First-principles data

[r2SCAN] Ti5VIr6 (space group Immm): density of states within about 0.4 eV of the Fermi level = 0.619 states/eV per atom
[TASK] ordered Ba0.5Ca0.5As (space group P-6m2), (11-20) slab, t_film = 9.5 Å: ionization potential = 2.2 eV
[vdW-DF-C09] Ag4CuZn5 (space group P4/mmm): density of states within about 0.2 eV of the Fermi level = 0.249 states/eV per atom
[BLYP] BaPdCuSi (space group R3m): density of states within about 0.2 eV of the Fermi level = 0.436 states/eV per atom, mean Fermi velocity = 6.068 10⁵ m/s
[HSE06] La2PdAs (space group Cmcm), (001) slab, t_film = 8.7 Å: work function = 2.9 eV
[r2SCAN] NaGaGeS4 (space group I-4), Fe at the Ge position, 1 out of 4: calculated widest gap near the Fermi level = 0.885 eV, calculated gap between filled and empty levels = 0.885 eV
[HSE06] Sc2RuSn (space group P4/mmm): calculated band gap = 0.0 eV
[optPBE-vdW] MgSc3Ru2 (space group P4/mmm), (110) slab, t_film = 6.8 Å: density of states within about 0.2 eV of the Fermi level = 0.958 states/eV per atom
[r2SCAN] ordered Cs1.5Rb0.5PtBi2 (space group Amm2): mean electron effective mass = 0.26 electron masses
[r2SCAN] PtAg2Hg2Cu3 (space group Pmmm): mean distance from Ag to its 12 nearest neighbours = 2.814 Å
[optB88-vdW] Nb5V (space group C2/m), (010) slab, t_film = 6.8 Å (remark: doubtful): density of states within about 0.2 eV of the Fermi level = 1.336 states/eV per atom
[HSE06] Hf6MnZn5 (space group Immm), (001) surface, 6.8 Å film (remark: doubtful: it includes the strain energy of another functional's geometry): surface energy = 1.9 J/m²
[r2SCAN+rVV10+SOC] NbMo5PtAg (space group Pmm2): density of states within about 0.4 eV of the Fermi level = 0.952 states/eV per atom
[HSE12s] Pb2SnS3 (space group Immm), (001) slab, t_film = 12.4 Å: ionization potential = 4.2 eV
[r2SCAN] Co3NiCu3 (space group I4mm), (100) surface, 6.2 Å film: density of states within about 0.2 eV of the Fermi level = 0.640 states/eV per atom, spin polarisation near the Fermi level = -51.88 %, largest spin moment on one atom = 2.109 μB
[HSE06] ordered MgAl1.5In0.5Te4 (space group Pm): calculated band gap = 1.7 eV
[PBEsol+DMFT] RuO2 (space group Pa-3), Se at the Ru position, x_Se = 6.25%: largest lasting moment of a d shell in the paramagnet = 0.596 μB, largest instantaneous moment of a d shell = 1.718 μB
[r2SCAN] ScGa3Al3N7 (space group Cm), C at the N position (site 3 of 7), 1 out of 21: substitution energy = 4.4 eV
[r2SCAN] Ru3PtNi2 (space group Pmma), (100) surface, 3.7 Å film: mean distance to the nearest neighbour = 2.440 Å, distance between the film's outermost nuclei = 2.099 Å, shortest distance between two atoms = 2.391 Å
[TPSS] Ca2ZrPt3Ge4 (space group P-4m2): density of states within about 0.4 eV of the Fermi level = 0.453 states/eV per atom
[HSE06] TaNb2C2 (space group R-3m), (11-20) slab, t_film = 7.8 Å: work function = 3.3 eV
[EV93] Ba2LaRuO6 (space group P-1), Br at the O position (site 3 of 3), 1 out of 18 (remark: not the ground state): net spin moment of the cell = 7.992 μB, largest spin moment on one atom = 1.961 μB
[PET-MAD-S 1.6+D3(BJ) (machine-learned potential)] YNbIr2Sb2 (space group Pmn2_1), (110) slab, t_film = 8.0 Å: surface energy = 2.0 J/m²
[OFR2] Ti10PdSb5 (space group C2), neutral C interstitial, 32-atom cell: density of states within about 0.4 eV of the Fermi level = 0.881 states/eV per atom